Calculated properties

Crystal	Symmetry	Case	Method	Remark	Log10 of the net-transport (not tracer) diffusivity of Si in cm²/s at 100 °C	Log10 of the net-transport (not tracer) diffusivity of Si in cm²/s at 300 °C	Log10 of the net-transport (not tracer) diffusivity of Si in cm²/s at 400 °C
CoSi	No. 198	0.2 at.% Si-rich	PBEsol + transition-state theory with r²SCAN vibrations	the same calculation in r2SCAN missed its lab check on diffusion in compounds; the vibrations' electronic state is unsure; a lower path may exist	-55.5	-35.3	-29.7
CoSi2	Fm-3m	0.2 at.% excess Si	PBEsol + transition-state theory with r²SCAN vibrations	the same calculation in r2SCAN missed its lab check on diffusion in compounds; the vibrations may not be converged with the k-points; a lower path may exist	-39.1	-27.0	-23.6